Calculations on a Zn atom (with a share of the trapped electrons; neighbours O at 2.02, 2.05 and 2.19 Å; nearest metal Zn at 2.45 Å; 3.25 Å from the defect) at an O vacancy holding one H (charge -1; as H on metal; the missing O was bonded to 2 Ga and 1 Zn; nearest metals Ga at 1.6 Å, Zn at 2.0 Å, Ga at 2.9 Å, Zn at 3.0 Å and Zn at 3.3 Å) in amorphous Ga-Zn oxide (Ga:Zn = 1:5) with LAK on r2SCAN geometries (remark: such values missed their lab check; a learned potential made the glass; metals trap two of the electrons, and in HSE06 such forms are almost never as stable as charge +1) yield a C_Q (e²qQ/h) of ⁶⁷Zn of 21.0 MHz and an electric field gradient asymmetry parameter of 0.81.